crystal	symmetry	system	functional	result
trigonal Ga2Ir2ScSr	P-3m1, #164	-	PBEsol	density of states within about 0.2 eV of the Fermi level 0.325 states/eV per atom; shear modulus (Hill average) 42.64 GPa; Young's modulus (Hill average) 110.0 GPa; elastic constant C11 192.2 GPa; elastic constant C12 93.63 GPa; elastic constant C13 40.87 GPa
orthorhombic C2FeSc	Amm2, #38	(001) in-plane biaxial strain of -0.8%	PBEsol	lattice constant a 3.165 Å; lattice constant b 4.424 Å; lattice constant c 5.814 Å; density 5.092 g/cm³; mean distance to the nearest neighbour 1.772 Å; shortest distance from Sc to its first shell of neighbours 2.436 Å